Simulation summary

1. wurtzite AlN (space group P63mc), Ca on Al's site next to O on N's site, charge +1, spin 1/2, about C1 symmetry, nucleus: N with 4 Al at 1.85 to 1.91 Å, 2.81 Å from the atom with the most spin: PBEsol on HSE06 geometries isotropic ¹⁴N hyperfine coupling a 1.62 MHz, axial ¹⁴N hyperfine coupling b (A∥ = a + 2b) 3.42 MHz, quadrupole coupling eQVzz/h of ¹⁴N -0.11 MHz, net spin on the atom (in its Voronoi cell) 0.064 electrons
2. wurtzite GaN (space group P63mc), interstitial Ag, charge +2, spin 1/2, about Cs symmetry, nucleus: N with 4 Ga at 1.94 to 1.95 Å, 2.76 Å from the atom with the most spin: r²SCAN on HSE06 geometries (remark: in a test radical the isotropic part was over 25% off the all-electron value) isotropic ¹⁴N hyperfine coupling a 8.51 MHz, axial ¹⁴N hyperfine coupling b (A∥ = a + 2b) 3.55 MHz
3. hexagonal BN, aluminum–vacancy complex (Al_B–V_N), at the measured lattice, charge 0, spin 1/2, about C2 symmetry, nucleus: N with 2 B at 1.41 to 1.43 Å and 1 Al at 1.79 Å, 2.9 Å from the atom with the most spin, mean of 2 alike: DD-PBE0 on HSE06 geometries isotropic ¹⁴N hyperfine coupling a 2.81 MHz, axial ¹⁴N hyperfine coupling b (A∥ = a + 2b) 0.62 MHz, quadrupole coupling eQVzz/h of ¹⁴N -1.35 MHz, net spin on the atom (in its Voronoi cell) 0.010 electrons